MgB2GeN4 (I-42m), +1.2% uniaxial strain along [100]
functional: DFT (PBEsol)
remark: without LO-TO splitting
highest phonon wavenumber at q = 0 (without LO–TO splitting): 918 1/cm

Si2SnGe (Cc)
functional: DFT (PBEsol)
V/N: 23.8 Å3/atom